First-principles data

PBE predicts that Sn substituting for Tl in BaMg2Tl (space group Fm-3m) (1 in 8) (remark: doubtful: it includes the strain energy of another functional's geometry) has a ΔE$_{sub}$ of -0.32 eV. MS2 gives a $\mathrm{Ni_{Pd}}$ center in delta-Al$_{3}$Pd$_{2}$ (substituted fraction x = 1/12) (remark: doubtful: it includes the strain energy of another functional's geometry) a ΔE$_{sub}$ of 0.65 eV. PBEsol predicts that Te substituting for As (site 3 of 4) in Ga5As4Sb (space group Cm) (1 in 12) (remark: doubtful) has a ΔE$_{sub}$ of 0.77 eV. PET-OMat-S (machine-learned potential) predicts that a $\mathrm{Ag_{Mg}}$ center (site 1 of 4) in hexagonal LiMg$_{7}$ (space group P$\bar{6}$m2) (substituted fraction x = 1/28) has a ΔE$_{sub}$ of -0.31 eV. r²SCAN+SOC gives a $\mathrm{Zr_{Sc}}$ center in C15 Al$_{2}$Sc (space group Fd$\bar{3}$m) (substituted fraction x = 1/8) a ΔE$_{sub}$ of -0.23 eV. PBE+D3(BJ) predicts that Sb substituting for Sn in Sn3SiGe4 (space group P-43m) (1 in 12) (remark: doubtful: it includes the strain energy of another functional's geometry) has a ΔE$_{sub}$ of 0.61 eV. r²SCAN+D3(BJ) predicts that V substituting for Ti in TiNb2N3 (space group P21/m) (1 in 4) (remark: doubtful: it includes the strain energy of another functional's geometry) has a ΔE$_{sub}$ of 1.35 eV. PBE predicts that a $\mathrm{Sn_{Si}}$ center in cubic Co$_{3}$NiSi$_{8}$ (space group Pm$\bar{3}$m) (substituted fraction x = 1/16) (remark: doubtful: it includes the strain energy of another functional's geometry) has a ΔE$_{sub}$ of 1.84 eV. PET-OMat-S (machine-learned potential) predicts that a $\mathrm{Au_{Zn}}$ center in trigonal Cd$_{2}$S$_{2}$SeZn (space group P3m1) (substituted fraction x = 1/4) has a ΔE$_{sub}$ of 1.98 eV. rVV10 gives a $\mathrm{Nb_{Ta}}$ center in trigonal Hf$_{3}$Se$_{7}$TaTe (space group P3m1) (substituted fraction x = 1/4) a ΔE$_{sub}$ of -0.21 eV. PBE predicts that Ag substituting for Pt in MnPt2Ni9 (space group P2/m) (1 in 4) (remark: doubtful: it includes the strain energy of another functional's geometry) has a ΔE$_{sub}$ of 1.15 eV. MACE-MPA-0 (machine-learned potential) predicts that a $\mathrm{Li_{Na}}$ center (site 3 of 3) in monoclinic ordered NaCl$_{0.8}$Br$_{0.2}$ (space group C2/m) (substituted fraction x = 1/15) has a ΔE$_{sub}$ of 0.14 eV. PBE predicts that a $\mathrm{Ge_{Al}}$ center (site 4 of 4) in triclinic Al$_{2}$InSb$_{3}$ (space group P1) (substituted fraction x = 1/8) has a ΔE$_{sub}$ of 0.92 eV. LDA gives Nb substituting for W in WMoSe2Te2 (space group P-6m2) (1 in 4) (remark: doubtful: it includes the strain energy of another functional's geometry) a ΔE$_{sub}$ of -1.19 eV. PBEsol gives a $\mathrm{Pb_{Bi}}$ center in tetragonal scheelite bismuth vanadium tetraoxide (substituted fraction x = 1/4) a ΔE$_{sub}$ of 1.36 eV. PBE gives a $\mathrm{Te_{S}}$ center in galena (lead monosulfide) (substituted fraction x = 1/16) a ΔE$_{sub}$ of 0.67 eV. PET-OMat-S (machine-learned potential) gives the Al_Si defect in rhombohedral MgSiTe₃ (space group R3m, no. 160) (1 in 7) (remark: doubtful: it includes the strain energy of another functional's geometry) a ΔE$_{sub}$ of -1.06 eV. PBE predicts that a $\mathrm{Hf_{Nb}}$ center in trigonal CN$_{2}$NbW$_{2}$ (space group P3m1) (substituted fraction x = 1/4) has a ΔE$_{sub}$ of -0.55 eV. MACE-MPA-0 (machine-learned potential) predicts that Sn substituting for Al in GaAlB4N6 (space group Cm) (1 in 6) has a ΔE$_{sub}$ of 6.42 eV. r2SCAN predicts that a $\mathrm{Hf_{Ta}}$ center (site 3 of 3) in trigonal C$_{4}$Si$_{2}$Ta$_{3}$Ti$_{3}$ (space group P3m1) (substituted fraction x = 1/12) has a ΔE$_{sub}$ of -0.43 eV. r2SCAN predicts that a $\mathrm{Ca_{Na}}$ center in elpasolite dipotassium sodium aluminum hexafluoride (substituted fraction x = 1/4) (remark: doubtful) has a ΔE$_{sub}$ of 1.97 eV. PET-OMat-S (machine-learned potential) predicts that a $\mathrm{In_{Ge}}$ center in cubic ordered Ge$_{0.125}$Sn$_{0.875}$ (space group P$\bar{4}$3m) (substituted fraction x = 1/4) has a ΔE$_{sub}$ of -0.10 eV. MACE-MPA-0+D3(BJ) (machine-learned potential) gives a $\mathrm{La_{Mg}}$ center (site 1 of 2) in trigonal MgO$_{3}$Zn$_{2}$ (space group P3m1) (substituted fraction x = 1/6) a ΔE$_{sub}$ of 0.15 eV. rVV10 gives a $\mathrm{Sb_{Te}}$ center (site 5 of 7) in monoclinic ordered W$_{0.5}$Mo$_{0.5}$Se$_{0.25}$Te$_{1.75}$ (space group Pm) (substituted fraction x = 1/14) a ΔE$_{sub}$ of 0.74 eV.